First-principles data

fluorinated beta-Ga2O3(010), 11.6 F/nm², ligand transfer F* + TiCl4 → Cl* + TiFCl3, which hands Cl to a top Ga atom (originally bonded to 3 F and 2 O; already with 1 Cl in place of as many F), 1.37 nm² supercell by RPBE//r²SCAN+rVV10 (remark: not checked against measurements; the surface is metastable, as it has a lower form) → E_ads before reaction (negative = bound) 0.10 eV, energy of the adsorbed product state with respect to the separated reactants 0.93 eV
amorphous silicon oxycarbide with 9% C and no H (modelled as Si42C10O64), one H2O molecule, at one cell's lowest site, centred 2.11 Å from the nearest atom of the undisturbed glass, closest contact O to Si 1.85 Å by PBE0-D3(BJ) on r²SCAN+rVV10 geometries (remark: not checked against measurements; the glass is a bond-switching model; for the intact gas, which may also react with the glass) → energy of solution from the gas phase (negative if energetically favourable) -0.81 eV
solid Fe(tBu-amd)2, molecular crystal, space group Aea2, 2 formula units per primitive cell by rev-vdW-DF2 (remark: this method missed its lab check on differences between like compounds) → ZPE(gas) − ZPE(crystal) -5.9 kJ mol⁻¹
two-atom system of uncharged Ar and Tl in free space, for the lowest state found, signed by the polarity of the thallium end by scalar-relativistic r²SCAN → dipole at 0.3 Å internuclear separation 0.39 D, dipole at 0.35 Å internuclear separation 0.91 D, dipole at 0.4 Å internuclear separation 0.96 D, dipole at 0.45 Å internuclear separation 1.27 D, dipole at 0.5 Å internuclear separation -1.43 D, dipole at 0.6 Å internuclear separation -3.88 D
polar orthorhombic (Pca21) ZrO2 with Ge on 6.25% of the cation sites, with the dopants filling adjacent cation planes in turn, normal to the polar phase's c axis, stress-free, Zr30Ge2O64 cell by HSE06 (remark: not checked against measurements) → a-axis lattice parameter 5.302 Å, b-axis length 5.046 Å, cell length c 5.065 Å
3C-silicon carbide (F-43m), vacancy–vacancy defect pair (Va_Si–Va_C), lowest-energy configuration for each charge state by DD-r²SCAN (remark: not checked against measurements) → relaxation volume ΔV_rel of the 0 charge state -1.3 Å³, biaxial strain coefficient of the formation energy, (001) plane, tensile strain positive, charge state q = 0 26 meV/%, dE_f/dε for uniaxial stress ∥ [110] (ε > 0 in tension, q = 0, min. over orientations) -21 meV/%, strain derivative of the defect formation energy for uniaxial stress along [110] (tensile strain positive), charge state 0, maximum over defect orientations 48 meV/%
β-Si3N4 (P63/m), C on Si's site next to Ti on Si's site, charge -2, C1 symmetry, local vibrational mode: the 2nd highest of 2 found about its light atoms, in a phonon gap by r2SCAN (remark: its lab check passed, but had no case like this; the ground state's spin is unsure; the defect has a further local mode, which wasn't calculated; further local modes may be missing; may lie within the host's longitudinal optical band) → harmonic isotopic shift Δν relative to ¹²C on ¹³C labeling of the defect's C atom -11.2 cm^-1
a free-standing (001) film of 6 cation layers cut from tetragonal (P42/nmc) HfO2, indexed on a 3.6 × 3.6 × 5.2 Å cell, with 1 HF taken up on each face per 25 Å² cell by LDA on r²SCAN+rVV10 geometries (remark: not checked against measurements; the film left that phase as it relaxed, and what it became depends on the search) → slab energy in excess of the bulk crystal and free HF at 0 K, divided by the total area of both surfaces -0.254 J/m2, total energy referenced to the bulk monoclinic (P21/c) crystal and isolated HF molecules at T = 0 K 47.4 meV per cation, total-energy change on adsorption per HF added to the pristine slab (negative if stabilizing) -3.177 eV
a-In–Ga–Zn–O with cation ratio In:Ga:Zn = 4:2:3, Ga atom (bonded to 4 O; 3.58 Å from the defect) at interstitial H (charge -1; as H on metal; nearest metals In at 1.9 Å, In at 2.1 Å, In at 3.0 Å, Zn at 3.3 Å and Ga at 3.6 Å) by LAK on r²SCAN geometries (remark: such values missed their lab check; a learned potential made the glass; usually not the lowest form at this charge) → nuclear quadrupole coupling constant C_Q of ⁷¹Ga 22.4 MHz
aqueous cleavage of the Ge-H bond of GeH(GeH3)2-H (a cluster model of germanium) by water (helped by F⁻), reactants plus 3 explicit H2O, etchant conc. 1 M, direct non-adduct route by ωB97M-V/SMD//B3LYP-D4 (remark: this method missed its lab check; ωB97M-V's barriers for Ge and SiGe are far above those from measured etch rates) → free energy of activation ΔG_act (25 °C, max. rise from reactants or any prior minimum) 160.8 kJ mol⁻¹, per-bond log10 TST rate (rate in s⁻¹) for 1 M etchant at T = 25 °C -15.4, log10 of the dilute-limit bimolecular TST rate constant per bond in M⁻¹ s⁻¹ at 25 °C -15.4
interstitial H2 molecule in amorphous In-Ga-Zn oxide (In:Ga:Zn = 3:1:2), mean over sites next to voids by HISS (remark: a learned potential made the glass; not checked against measurements) → lowest one-step dissociation barrier of H2 to M–H and O–H (charge 0) 0.66 eV, lowest single-hop migration barrier of H2 in charge state 0 0.94 eV
Cu2O(100) representing native copper oxide (bridging OH density 5.6 nm⁻²) versus a-SiO2 (OH density 4.1 nm⁻²), initial uptake of tetraisopropoxohafnium with no inhibitor, precursor partial pressure 10 Pa by transition-state theory on optB88-vdW//r²SCAN+rVV10 (no better than guessing on published processes) (remark: r2SCAN+rVV10 missed its lab check on sticking probabilities; first steps on ideal surfaces, not a film's selectivity; one patch of a glass that a learned potential made; the slab has a lower form; this approach missed its lab check on selectivity) → log10 of the uptake rate on oxidised Cu over that on SiO2 at 150 °C 0.0, log10 of the uptake rate on oxidised Cu over that on SiO2 at 250 °C 0.0, log10 of the uptake rate on oxidised Cu over that on SiO2 at 350 °C 0.0
B on S's site in free-standing monolayer 2H-WS2 by HSE06 → most stable charge state for E_F at midgap -1 e, largest stable q (signed) 0.00 e, most negative stable charge state -1 e
gas-phase DEA reaction CrO2Br + e⁻ → CrO2⁻ + Br by B2GP-PLYP-D3(BJ)//ωB97X-D3(BJ) (remark: not checked against measurements; spin-contaminated) → minimum energy thermochemically required for the reaction at 0 K 1.32 eV
two-atom system of uncharged Ti and Zn in free space, CM-frame energies, classical scattering off the repulsive wall of the lowest electronic state found by scalar-relativistic LDA (remark: not checked against measurements) → transport cross-section σ_tr at E = 100 eV 3.39 Å², transport cross-section σ_tr at E = 300 eV 2.02 Å², transport cross-section σ_tr at E = 1000 eV 1.05 Å², transport cross-section σ_tr at E = 3000 eV 0.542 Å²
two-atom system of uncharged H and Ru in free space, CM-frame energies, classical scattering off the repulsive wall of the lowest electronic state found by scalar-relativistic PBE0 (remark: not checked against measurements) → transport cross-section σ_tr at E = 100 eV 1.05 Å², transport cross-section σ_tr at E = 300 eV 0.512 Å², transport cross-section σ_tr at E = 1000 eV 0.179 Å², transport cross-section σ_tr at E = 3000 eV 0.0566 Å²